| crystal | symmetry | system | experiment | method | result |
|---|---|---|---|---|---|
| Zr<sub>2</sub>CS MAX phase | - | at 7.5 GPa | Zr2CS (P63/mmc) at ambient pressure: density = 6.2 g/cm³ (theoretical density from lattice parameters); Zr2CS (hexagonal, P63/mmc) at ambient pressure: a = 3.4, c = 12.11 Å | PBEsol | a-axis length 3.342 Å; c lattice constant 11.98 Å; density ρ 6.493 g/cm³; mean nearest-neighbour distance 2.368 Å; minimum first-shell coordination distance d<sub>min</sub> of C 2.284 Å; maximum distance from C to its first-shell neighbors 2.284 Å |
| triclinic Pd<sub>3</sub>In<sub>2</sub>MnO<sub>8</sub> | P-1 | - | - | PBE+U | E<sub>f</sub> -1.36 eV atom⁻¹ |
| orthorhombic FePtNi<sub>6</sub> | Pmm2 | - | - | EAM (force field) | VRH shear modulus G 65.07 GPa; E<sub>VRH</sub> 174.1 GPa |
| B1 KCl | - | at 2 GPa | KCl (Fm-3m) at ambient pressure: a = 6.29 Å (300 K); KCl (sylvite, Fm-3m) at ambient pressure: density = 2 g/cm³ (specific gravity) | r²SCAN | a-axis length 6.116 Å; density ρ 2.164 g/cm³; mean nearest-neighbour distance 3.058 Å; minimum first-shell coordination distance d<sub>min</sub> of Cl 3.058 Å; maximum distance from Cl to its first-shell neighbors 3.058 Å; ΔV/V -8.011 % |
| tetragonal Mn<sub>2</sub>FePd<sub>9</sub> | P4/mmm | on the lattice of Mn2FeNi9 | - | WC | density of states within about 0.4 eV of the Fermi energy 0.764 states/eV per atom; spin polarization near the Fermi level 13.90 %; highest spin moment of any atom 3.269 μ_B |
| trigonal ordered GaTe<sub>0.5</sub>Se<sub>0.5</sub> | P-3m1 | P-3m1 order with 10% unlike pairs | - | PBE+D3(BJ) | V/N 27.2 Å³ per atom |
| AlN | - | sheet, +0.8% biaxial strain in its plane | - | HSE06 | calculated direct gap E<sub>g</sub>,dir 4.772 eV |
| rhombohedral InAlO<sub>3</sub> | R32 | - | - | PBE0 | calculated bandgap 4.68 eV |